Sb$_4$SiSe$_7$ in P$\bar{3}$m1, No. 164, (10$\bar{1}$3) facet; r2SCAN+rVV10; surface formation energy: 0.33 J m-2
Fe$_2$TiO$_5$ in C2/c, No. 15; r2SCAN; formation energy per atom: -2.27 eV/atom [measured: Fe2TiO5 (pseudobrookite, Cmcm): formation enthalpy -1753.5 kJ/mol (298 K)]
NbRuB in Cmcm, No. 63, (0 1 0) facet; r2SCAN; adsorption energy of intact H$_2$O (r²SCAN): -0.90 eV
TmSb$_{15}$Br$_{48}$ in Cm, No. 8; HSE06+D3; formation energy per atom: -0.70 eV/atom